1. alpha-quartz SiO₂, Ir substituting for Si: r2SCAN with HSE06 band edges (remark: spin-orbit coupling matters here, and is left out; less sure for a partly filled d or f shell; an unsure finite-size correction; the carriers may be the host's own; a charge may not be stable; the host's gap may be too narrow) transition level ε(2+/+) measured from the VBM 0.47 eV, transition level ε(2+/+) measured down from the CBM 7.33 eV
2. cubic ZnTe, B substituting for Te: DD-RSH-CAM + a hydrogenic model with r2SCAN's band mass (remark: spin-orbit coupling matters here, and is left out) transition level ε(0/-) measured from the VBM 0.07 eV, transition level ε(0/-) measured down from the CBM 2.73 eV
3. rutile SnO₂, defect pair of an O monovacancy and N substituting for O, charge-state-specific ground-state geometry: DD-r2SCAN (remark: not checked against measurements) transition level ε(2+/+) measured from the VBM 2.08 eV, pressure coefficient of the (+2/+1) transition level relative to the valence band maximum -5 meV/GPa, rate of change with pressure of E_C − E_T for the (+2/+1) level 59 meV/GPa
4. beta-Ga₂O₃, Be substituting for Ga, charge-state-specific ground-state geometry: DFT (r2SCAN) (remark: not checked against measurements) transition level ε(0/-) measured from the VBM 0.40 eV, pressure coefficient of the (0/-1) transition level relative to the valence band maximum 0 meV/GPa, rate of change with pressure of E_C − E_T for the (0/-1) level 45 meV/GPa
5. Te-I, substitutional Ge atom: DD-RSH-CAM + a hydrogenic model with r2SCAN's band mass (remark: an unsure finite-size correction; spin-orbit coupling matters here, and is left out; this method missed its lab check) transition level ε(-/2-) measured from the VBM 0.00 eV, transition level ε(-/2-) measured down from the CBM 0.44 eV
6. P_S in free-standing puckered monolayer SnS: hybrid DFT (HSE06) (remark: such values missed their lab check) transition level ε(+/0) measured from the VBM 0.73 eV, transition level ε(+/0) measured down from the CBM 1.50 eV, ε(+1/0) − E_vac -4.48 eV, transition level ε(0/-) measured from the VBM 0.74 eV, transition level ε(0/-) measured down from the CBM 1.49 eV, ε(0/-1) − E_vac -4.47 eV
7. sapphire (Al₂O₃), Sb substituting for Al, spin magnetic moments of 1 and 0 μB in charge states -3 and -4, respectively, metastable in charge state -3: DD-r2SCAN (remark: one charge is never the lowest (negative U); an unsure charge correction) transition level ε(3-/4-) measured from the VBM 8.23 eV, transition level ε(3-/4-) measured down from the CBM 1.92 eV
8. interstitial oxygen in amorphous indium gallium zinc oxide (In:Ga:Zn = 4:2:3), avg. over sites: DFT (r2SCAN) (remark: a learned potential made the glass; not checked against measurements, and a related check on crystals missed) transition level ε(0/2-) measured from the VBM 0.51 eV
9. wurtzite BeO in P63mc, S on O's site: hybrid DFT (HSE06) (remark: the carriers may be the host's own; a charge may not be stable; the host's gap may be too narrow) transition level ε(4+/2+) measured from the VBM 0.50 eV, transition level ε(4+/2+) measured down from the CBM 9.07 eV
10. wurtzite GaN in P63mc, P on N's site next to interstitial F, in its lowest form at each charge: DD-r2SCAN (remark: not checked against measurements) transition level ε(+/-) measured from the VBM 1.65 eV, pressure coefficient of the (+1/-1) transition level relative to the valence band maximum 2 meV/GPa, rate of change with pressure of E_C − E_T for the (+1/-1) level 36 meV/GPa
11. GaAl7N8 in Cm, interstitial Ti, an ordered alloy: r2SCAN with HSE06 band edges (remark: a lower state may be missing; less sure for a partly filled d or f shell; the host's gap may be too narrow) transition level ε(2+/+) measured from the VBM 3.71 eV, transition level ε(2+/+) measured down from the CBM 1.52 eV, transition level ε(+/0) measured from the VBM 4.03 eV, transition level ε(+/0) measured down from the CBM 1.20 eV
12. zinc-blende SiC, defect pair of a C monovacancy and a C monovacancy, charge-state-specific ground-state geometry: DD-r2SCAN (remark: not checked against measurements) transition level ε(2+/+) measured from the VBM 1.48 eV, pressure coefficient of the (+2/+1) transition level relative to the valence band maximum -4 meV/GPa, rate of change with pressure of E_C − E_T for the (+2/+1) level 2 meV/GPa
13. 2H-WSe₂, Cu substituting for W: G0W0 from r2SCAN + r2SCAN+rVV10 relaxation energies (remark: less sure for a partly filled d or f shell; a charge may not be stable; not converged with the cell's size; not checked against measurements) transition level ε(+/0) measured from the VBM -0.03 eV
14. S vacancy in free-standing puckered monolayer GeS: rev-vdW-DF2 (remark: its spin or shape changed in this method; such values missed their lab check) transition level ε(+/0) measured from the VBM 0.11 eV, transition level ε(+/0) measured down from the CBM 1.54 eV, ε(+1/0) − E_vac -5.04 eV
15. Y_ad on free-standing ML 2H-WS₂: r2SCAN+rVV10 (remark: such values missed their lab check) transition level ε(2+/+) measured from the VBM 0.18 eV, transition level ε(2+/+) measured down from the CBM 1.79 eV, ε(+2/+1) − E_vac -5.77 eV
16. monoclinic HfO2 in P21/c, interstitial C, net spin 0 μB at charge 0 and 1 μB at charge -1, in a metastable form at charge -1: HISS (remark: one charge is never the lowest (negative U); this method missed its lab check) transition level ε(0/-) measured from the VBM 5.03 eV, transition level ε(0/-) measured down from the CBM 1.55 eV